DFT results

When Ca3PCl3(310) (space group No. 221) is calculated with r2SCAN+rVV10, the surface energy γ is 0.69 J m-2.